Computed values

Crystal; Space group; Method; Remark; Mixing energy relative to ScGe and YGe in the Cmcm structure [meV per atom]
YSc3Ge4 (yttrium scandium germanide); Cm, no. 8; DFT (LDA); doubtful: it includes the strain energy of another functional's geometry; 25.04
YScGe2; Pm; DFT (LDA); doubtful: it includes the strain energy of another functional's geometry; 30.06